DFT results

hydroxylated α-Al2O3(0001), with 15.3 bridging OH per nm², Si atom (in ClHSi; bonded to H and Cl, and to 2 O of the surface) of the adsorbed product of the step O-H* + O-SiHCl2* → (O)2SiHCl* + HCl (earlier: SiHCl3 binds at O-H and loses Cl as HCl), coverage 0.73 per nm²; HSE06 ΔSCF on r2SCAN+rVV10 geometries (remark: not checked against measurements; the product may have lower forms); Si 2p3/2 binding energy shift vs. gaseous SiHCl3 (reference Si bonded to H and 3 Cl) -3.51 eV
amorphous SiO2 bearing 4.1 OH groups per square nanometer, Cl atom (in AlCl; bonded to Al) of the adsorbed product of the step O-H* + O-AlMeCl* → (O)2AlCl* + CH4 (earlier: AlMe2Cl monomer binds at O-H and loses Me as CH4), θ = 0.69 nm⁻²; PBEsol ΔSCF on r2SCAN+rVV10 geometries (remark: its lab check passed, but had no case like this; one small patch, and a learned potential made the glass; the surface is metastable, as it has a lower form; the product may have lower forms); Cl 2p3/2 XPS peak position on a binding-energy scale zeroed at the adsorbate-free surface's vacuum level and calibrated with one measured line 204.94 eV
reaction of adsorbed MoO2F2 with adsorbed Si(CH3)3 to form adsorbed MoO2F and SiF(CH3)3 on Mo(110); harmonic transition-state theory on RPBE//rev-vdW-DF2 (remark: a lower minimum lies just before the saddle; only an estimate, as no saddle converged; further bonds break past the saddle); log₁₀(k_1/s⁻¹), forward step, per site with θ = 1 for each adsorbed reactant, T = 200 °C -4.9; log₁₀(k_1/s⁻¹), forward step, per site with θ = 1 for each adsorbed reactant, T = 300 °C -1.6; log₁₀(k_1/s⁻¹), forward step, per site with θ = 1 for each adsorbed reactant, T = 400 °C 0.7
Al_Hf in a stack of (001)-oriented m-HfO2 between (001)-oriented TaC electrodes, interface 1, 2.2 Å from the electrode's outermost plane, site bonded to 1 C and 5 O, 7.5×10¹³ /cm²; LAK (remark: one site in one model); Bader electrons gained by the electrode from the defect -0.26; charge state of the Al atom by Bader charge partitioning 2.56 e